According to r2SCAN+rVV10 with HSE06 band edges, I4/mmm Mn2Au(001) on F-43m SiGe(110) (remark: this method failed a lab check: a barrier's change between two metals on one substrate) has an electron barrier of 0.64 eV and a hole barrier of 0.37 eV. At the r2SCAN+rVV10 with HSE06 band edges level, a TiC (100) contact to Ag2BaGeS4 (001) (remark: this method failed a lab check: a barrier's change between two metals on one substrate) shows an electron barrier of 1.08 eV and a hole barrier of 0.55 eV. According to r2SCAN+rVV10 with HSE06 band edges, a LaPd3 (100) contact to MnTe (10-10) (remark: this method failed a lab check: a barrier's change between two metals on one substrate) has an electron barrier of 0.91 eV and a hole barrier of 0.16 eV. According to r2SCAN with HSE06 band edges, an YSi/Si (111) Schottky junction, with C segregation (remark: this method failed its lab check) has an electron barrier of 0.39 eV and a hole barrier of 0.73 eV. According to r2SCAN with HSE06 band edges, a Ru2Si/GaP (100) Schottky junction (remark: this method failed a lab check: a barrier's change between two contacts on one III–V crystal; this method failed a lab check: a barrier's change between two nitrides or other such compounds on Si or Ge) has an electron barrier of 1.30 eV and a hole barrier of 0.94 eV. At the HSE06 level, C in place of Si at the interface of NiSi2(111) on Si(111), type A (1.95×10¹⁴ per cm²) (remark: another sort of site lies lower; a lone dopant may differ; an idealized interface; the same calculation in r2SCAN failed its lab check) shows an electron barrier of 0.80 eV and a hole barrier of 0.35 eV. At the r2SCAN with HSE06 band edges level, a PtSi/Si (111) Schottky junction, with Pd segregation (remark: this method failed its lab check) shows an electron barrier of 0.65 eV and a hole barrier of 0.47 eV. According to r2SCAN with HSE06 band edges, a LaPd5/GaAs (100) Schottky junction (remark: this method failed its lab check) has an electron barrier of 0.79 eV and a hole barrier of 0.44 eV. According to r2SCAN+rVV10 with HSE06 band edges, an YH2 (111) contact to Rb2O (111) (remark: this method failed a lab check: a barrier's change between two metals on one substrate) has an electron barrier of 2.01 eV and a hole barrier of 0.74 eV. At the r2SCAN with HSE06 band edges level, a NiSi2/SiGe (100) Schottky junction shows an electron barrier of 0.79 eV and a hole barrier of 0.24 eV. At the r2SCAN+rVV10 with HSE06 band edges level, a ThRh3 (110) contact to cubic C (110) (remark: this method failed a lab check: a barrier's change between two metals on one substrate) shows an electron barrier of 4.32 eV and a hole barrier of 0.98 eV. According to r2SCAN with HSE06 band edges, a Ru/4H-SiC (0001) Schottky junction (remark: this method failed its lab check) has an electron barrier of 2.06 eV and a hole barrier of 1.07 eV. According to r2SCAN with HSE06 band edges, ZrB12 on α-Ga2O3(0001) (remark: this method failed its lab check) has an electron barrier of 1.17 eV and a hole barrier of 3.46 eV. At the r2SCAN+rVV10 with HSE06 band edges level, a PtSb (10-11) contact to YCuO2 (10-10) (remark: this method failed a lab check: a barrier's change between two metals on one substrate) shows an electron barrier of 2.29 eV and a hole barrier of 1.64 eV. According to r2SCAN+rVV10 with HSE06 band edges, a monoclinic MoO2 (100) contact to K2PtS2 (013) (remark: this method failed a lab check: a barrier's change between two metals on one substrate) has an electron barrier of 1.47 eV and a hole barrier of 0.94 eV. At the r2SCAN+rVV10 with HSE06 band edges level, an YPd3 (100) contact to SrH2 (011) (remark: this method failed a lab check: a barrier's change between two metals on one substrate) shows an electron barrier of 1.22 eV and a hole barrier of 2.99 eV. According to r2SCAN+rVV10 with HSE06 band edges, a TaO2 (100) contact to Dy2O3 (110) (remark: this method failed a lab check: a barrier's change between two metals on one substrate; 4f levels left out) has an electron barrier of 1.69 eV and a hole barrier of 3.80 eV. According to r2SCAN with hybrid band edges, amorphous Hf0.7B0.3O1.59N0.18 on GaN (remark: a learned potential made the glass; this method failed a lab check: barrier for electrons) has an electron barrier of 1.985 eV. At the HSE06 level, platinum contact on beta-phase Ga2O3, Pt(110)/β-Ga2O3(100), with zirconium on the gallium site at the interface (1.89×10¹⁴ per cm²) (remark: a lone dopant may differ; an idealized interface; the same calculation in r2SCAN failed its lab check on Si and Ge) shows an electron barrier of 1.02 eV and a hole barrier of 3.17 eV. At the r2SCAN+rVV10 with HSE06 band edges level, Mo(110) on Al2O3(11−20) (corundum structure) shows an electron barrier of 3.07 eV. At the r2SCAN+rVV10 with HSE06 band edges level, an YZn (110) contact to ScVO4 (110) (remark: this method failed a lab check: a barrier's change between two metals on one substrate) shows an electron barrier of 0.37 eV and a hole barrier of 3.77 eV. According to r2SCAN with HSE06 band edges, Ca5Ge3 on c-BN(110) (remark: this method failed its lab check) has an electron barrier of 1.93 eV and a hole barrier of 3.85 eV. According to r2SCAN with HSE06 band edges, Pd3Pb on Si(111) (remark: this method failed its lab check) has an electron barrier of 0.56 eV and a hole barrier of 0.55 eV. According to r2SCAN with HSE06 band edges, a Pt2Ga3/Si (110) Schottky junction (remark: this method failed its lab check) has an electron barrier of 0.68 eV and a hole barrier of 0.44 eV. At the r2SCAN with HSE06 band edges level, a Zr6FeAl2/SiGe (100) Schottky junction (remark: this method failed its lab check) shows an electron barrier of 0.50 eV and a hole barrier of 0.54 eV. According to r2SCAN with HSE06 band edges, an YGa/GaN (10-10) Schottky junction (remark: this method failed its lab check) has an electron barrier of 0.92 eV and a hole barrier of 2.23 eV. At the r2SCAN+rVV10 with HSE06 band edges level, a Ni (111)/ZnWO4 (010) (wolframite structure) stack shows an electron barrier of 0.63 eV. At the r2SCAN with HSE06 band edges level, a RhGa/GaN (0001) Schottky junction (remark: this method failed its lab check) shows an electron barrier of 0.54 eV and a hole barrier of 2.62 eV. According to r2SCAN with HSE06 band edges, a NbZn3/Ga2AsP (110) Schottky junction (remark: this method failed its lab check) has an electron barrier of 0.95 eV and a hole barrier of 0.86 eV. According to r2SCAN with HSE06 band edges, PdSn4 on AlGaSb2(110) (remark: this method failed its lab check) has an electron barrier of 0.48 eV and a hole barrier of 0.36 eV. At the r2SCAN with hybrid band edges level, amorphous Si0.8Sc0.2O1.9 on 4H-SiC (remark: a learned potential made the glass; this method failed a lab check: barrier for electrons) shows an electron barrier of 2.886 eV. At the r2SCAN+rVV10 with HSE06 band edges level, Nb(110) on CaF2(110) (fluorite structure) shows an electron barrier of 2.92 eV.